Calculated properties

According to r2SCAN on HSE06 geometries, Rh<sub>Hf</sub> in monoclinic HfO<sub>2</sub> in P2<sub>1</sub>/c (charge +2, spin 3/2, about C1 symmetry, nucleus: O with 1 Rh at 1.90 Å and 2 Hf at 2.11 to 2.17 Å, 1.9 Å from the atom with the most spin) (remark: a lower, rearranged state exists) has a quadrupole coupling eQVzz/h of ¹⁷O of -5.81 MHz and a net spin on the atom (in its Voronoi cell) of 0.157 electrons.

According to TASK, oxygen vacancy near the SiO<sub>2</sub>/GaN(1-100) interface (2.3 Å into the amorphous SiO2 from interface 1, at a site bonded to 2 Si) (remark: one site in one model; a metastable level in HSE06; the same calculation in HSE06 missed its lab check) has a transition level above valence band of GaN (+2/+1) of 1.49 eV and a transition level above valence band of GaN (+1/0) of 0.95 eV.

At the rev-vdW-DF2//r2SCAN+rVV10 level, the removal of one surface atom as GeH(g) on initially bare Si0.5Ge0.5(100), with buckled dimers (p(2×2)), after adsorbing 6.5 HF per nm² (1.23 nm² cell) (remark: not checked against measurements; a rebuilt layer, which a real surface needn't reach; an upper bound; one random arrangement of the alloy) shows a removal energy (at the easiest site found, with any ligands taken from the surface) of 4.51 eV.

At the PBEsol ΔSCF on r2SCAN+rVV10 geometries level, an O atom (bonded to Mo, and to Ti of the surface) of intact adsorbed MoO2Cl2 on OH-terminated anatase TiO<sub>2</sub>(001) (4.7 terminal OH nm⁻²) (coverage 0.78 per nm²) (remark: its lab check passed, but had no case like this; the real surface's full reconstruction is left out) shows a core-level O 1s binding energy (from the vacuum level of the adsorbate-free surface, calibrated to one measured line) of 536.86 eV and a core-level O 1s binding-energy shift (relative to the substrate's own line) of 1.18 eV.

At the HSE06 level, an O vacancy near the interface of HfO2/SiO2 on Si(001) (model 2) (1.6 Å into the amorphous SiO2 from interface 3, the second interface of SiO2 with HfO2, at a site bonded to 1 Hf + 2 Si) (remark: one site in one model; one charge is only metastable; the defect moves or rebonds away from this site; not converged with the cell's size; this method missed its lab check) shows a transition level above valence band of Si (+2/+1) of 1.20 eV, a transition level below conduction band of Si (+2/+1) of -0.07 eV, a transition level above valence band of amorphous HfO2 (+2/+1) of 3.94 eV, a transition level below conduction band of amorphous HfO2 (+2/+1) of 1.61 eV, a transition level above valence band of amorphous SiO2 (+2/+1) of 4.81 eV and a transition level below conduction band of amorphous SiO2 (+2/+1) of 2.66 eV.

According to rev-vdW-DF2, the band of the bend of OH bonded to Si (mixed with the Si-O stretch of OH bonded to Si; motion of the slab's own bonds; the lower in wavenumber of 2 such; 2 modes per cell) at the reacting site after the step O-SiMe3* + AlCl3 → O-AlCl2* + SiMe3Cl (earlier: SiMe3(NMe2) binds at O-H and loses NMe2 as HNMe2) on α-cristobalite SiO<sub>2</sub>(101) surface with 4.9 single silanol groups per nm² (1.6 nm² cell) (remark: such values missed their lab check in r2SCAN+rVV10; the product may have lower forms) has a harmonic wavenumber (intensity-weighted mean) of 857 cm-1.

According to r2SCAN, fcc Ir Σ5 (310)[001] symmetric tilt grain boundary with Mn segregant (1.07 solute atoms per nm²) (remark: this method missed its lab check; the functionals disagree on the sign) has a segregation energy from its most stable site in bulk Ir (negative if bound) (most stable site) of -0.23 eV.

According to r2SCAN, Zr-for-W substitution in amorphous W<sub>2</sub>C (mean over sites) (remark: a learned potential made the glass) has a Bader charge of Zr of 1.54 e, a Bader volume of Zr of 12.3 Å³, a magnetic moment of Zr of 0 μB and a distance from Zr to its nearest atom of 2.30 Å.

At the HSE06 level, vacant O site near the junction of Al<sub>2</sub>O<sub>3</sub> with the (001) surface of Ge (0.4 Å into the amorphous Al2O3 from interface 1, the upper (001) face of Ge against Al2O3, at a site bonded to 1 Al + 2 Ge) (remark: one site in one model; the carrier is trapped on other atoms nearby; its rebonding leaves an atom further out short of a bond) shows a net spin moment (charge state -2) of 0.00 μB and a shortest distance across the vacancy, Ge-Al (charge state -2) of 3.22 Å.

According to transition-state theory on RPBE, a single Sn adatom at a close-packed step of fcc Co(100) (remark: the same calculation in r2SCAN+rVV10 missed its lab check on barriers; the prefactor is assumed, and may be tenfold off) has a rate per path of descending the step by exchange (25 °C) of 0.0085 s⁻¹, a rate per path of descending the step by exchange (100 °C) of 6.5 s⁻¹, a rate per path of descending the step by exchange (250 °C) of 13000 s⁻¹ and a rate per path of descending the step by exchange (400 °C) of 850000 s⁻¹.

According to HSE06, a near-interface oxygen vacancy in the a-Al<sub>2</sub>O<sub>3</sub>/ZnO(11-20) stack (1.7 Å into the amorphous Al2O3 from interface 1, at a site bonded to 3 Al) (remark: one site in one model; one charge is only metastable; this method missed its lab check; includes rebonding) has a vertical level above valence band of ZnO (charge 0 to +1) of 1.49 eV, a relaxation energy after the vertical transition (charge 0 to +1) of 1.29 eV and a mass-weighted displacement ΔQ between the charge states (+1/0) of 5.6 amu^½ Å.

At the harmonic transition-state theory on optB88-vdW//rev-vdW-DF2 level, the elementary step HCOOH* → CHOH* + O* on EtCp-covered Ru(10-15) (1.8 EtCp nm⁻²) (1.69 nm² cell) (remark: the same calculation in rev-vdW-DF2 missed its lab check on clean surfaces' barriers; an adsorbed state may be short-lived) shows a log10 of the forward rate constant in s⁻¹ (200 °C) of 4.5, a log10 of the forward rate constant in s⁻¹ (300 °C) of 5.9 and a log10 of the forward rate constant in s⁻¹ (400 °C) of 6.9.

At the RPBE//rev-vdW-DF2 level, the NH<sub>3</sub> + I → NH<sub>2</sub> + HI reaction with all species adsorbed on Co/Si-terminated CoSi<sub>2</sub>(110) shows an activation barrier from the separately adsorbed reactants of 1.48 eV.

At the rev-vdW-DF2 on r2SCAN+rVV10 geometries level, one In atom on free-standing 1H-MoS<sub>2</sub> single layer with one column of S (upper and lower) substituted by O (remark: the same calculation in r2SCAN+rVV10 missed its lab check) shows a binding energy (at its deepest site, against the free atom, positive if bound) of 1.67 eV, an energy relative to the free atom (at the transition state for passing through) of 5.09 eV, an energy relative to an adatom on the pristine sheet (at its deepest site) of -0.40 eV and an energy relative to an adatom on the pristine sheet (at the transition state for passing through) of 6.36 eV.

According to RPBE on r2SCAN geometries, vacancy-assisted K migration in Mo<sub>2</sub>C in Pbcn (on Mo's site, paired with a vacancy of Mo, axes a < c < b) (remark: not checked against measurements) has a solute-vacancy binding energy (positive if they attract) of 2.36 eV.

According to r2SCAN with half a core hole, an O atom (neighbours Ga at 1.88 Å (which has 4 O), Zn at 1.98 Å (4 O), Zn at 2.15 Å (5 O), In at 2.23 Å (6 O)) in amorphous In-Ga-Zn oxide (In:Ga:Zn = 2:1:1) (defect-free, quenched sample 8, 1 eV broadening, energy scale calibrated to ZnO's measured peak) (remark: such values missed their lab check; a learned potential made the glass) has an onset of the O K-edge absorption (where the cross-section reaches 0.25 Mb) of 532.18 eV, a centroid of the O K-edge absorption (over 528 to 548 eV) of 539.01 eV, a peak energy of the O K-edge absorption (1st of 3 peaks) of 534.6 eV, a peak energy of the O K-edge absorption (2nd of 3 peaks) of 538.7 eV and a peak energy of the O K-edge absorption (3rd of 3 peaks) of 541.3 eV.

At the binary-encounter-Bethe (BEB) theory on G0W0 levels//ωB97X-D3(BJ) level, gaseous AlMe(Me-amd) (name: (N,N'-dimethylacetamidinato)(methyl)aluminium) (remark: this method missed its lab check) shows a peak total electron-impact ionization cross section of 22.6 Å².

At the r2SCAN+rVV10 on r2SCAN geometries level, the recoil ejection of AlF from the surface of fluorinated α-Al<sub>2</sub>O<sub>3</sub>(1-102) (8.2 terminal + 8.2 bridging F nm⁻²) (kick along the outward normal to the group AlF as a whole, which has 3 Al-O and 2 Al-F bonds to the surface and whose Al lies 1.57 Å below the highest atom, 1.22 nm² cell at 0 K) (remark: not checked against measurements) shows a frozen-atom removal energy (to take neutral AlF far away with every atom frozen) of 11.31 eV.

At the r2SCAN level, an O atom (bonded to 2 In and 2 Zn at 1.93 to 2.22 Å) in a-InGaZnO (In:Ga:Zn = 3:2:1) (defect-free, quenched sample 4) (remark: such values missed their lab check; a learned potential made the glass) shows a quadrupole coupling C_Q of ¹⁷O of 2.53 MHz and a field-gradient asymmetry η of 0.45.

According to r2SCAN + T-matrix, Be<sub>C</sub> in 4H-SiC (4H polytype, quasi-cubic (k) C site, charge -2) (remark: not checked against measurements; the defect's scattering is probably a little low; a charged defect's resonance can depend on the cell's size; the change in the bonds probably reaches beyond the atoms calculated) has a lowest resonant phonon-scattering frequency (sharp or broad, from the scattering phase shifts) of 8.4 THz.

According to r2SCAN, an ordered alloy formed by replacing 1 out of every 8 Al atoms with B in AlN in P6<sub>3</sub>mc (wurtzite structure, neutral Al7BN8 cell of symmetry P3m1, in tension along [0001], other stresses relaxed) (remark: the structure may change to another form before the highest stress) has a true tensile stress (at 19.1% tensile strain) of 34.0 GPa, a true tensile stress (at 20.3% tensile strain) of 33.0 GPa and a true tensile stress (at 21.6% tensile strain) of 31.0 GPa.

At the HSE06 on r2SCAN+rVV10 geometries level, Sr-doped m-Hf<sub>0.5</sub>Zr<sub>0.5</sub>O<sub>2</sub> (P21/c), 6.25 cat% Sr, with 3.12% compensating O vacancies (clamped to the polar phase's (001) plane at 0% biaxial strain, in its own lowest orientation, one quasi-random Hf15Zr15Sr2O62 cell) (remark: not checked against measurements) shows a highest filled level relative to the polar Pca21 film's (aligned at the anions) of -0.05 eV and a lowest empty level relative to the polar Pca21 film's (aligned at the anions) of 0.18 eV.

At the HSE06-D3(BJ)//r2SCAN+rVV10 level, the etch step NF3(g) → F (on 1 Ga) + NF2 (on 1 P) (NF3 breaking its N-F bond) on adsorbate-free GaP(110) (1.25 nm² cell) (remark: not checked against measurements) shows an adsorption energy before reaction (negative if bound) of -0.20 eV and a reaction energy (from the separated reactants to the product) of -2.18 eV.

At the LAK on r2SCAN geometries level, an O atom (neighbours Zn at 1.84 Å (which has 4 O), Zn at 1.88 Å (4 O), Zn at 1.89 Å (4 O); 3.08 Å from the defect) at an O vacancy holding two H (charge 0; as two H on metals; the missing O was bonded to 4 Zn; nearest metals Zn at 2.0 Å, Zn at 2.1 Å, Zn at 2.4 Å, Zn at 2.8 Å and Zn at 2.9 Å) in amorphous ternary oxide containing gallium and zinc in a mole ratio of 1 to 5 (remark: such values missed their lab check; a learned potential made the glass; includes a lasting rearrangement of the glass) shows a quadrupole coupling C_Q of ¹⁷O of 4.63 MHz and a field-gradient asymmetry η of 0.36.